{"compound": "Co4Ni3Sn7", "space_group": "P6/mmm", "method": "r2SCAN", "bulk elastic modulus [GPa]": 136}
{"compound": "NaCeGe2N4", "space_group": "No. 82", "method": "r2SCAN", "bulk elastic modulus [GPa]": 125}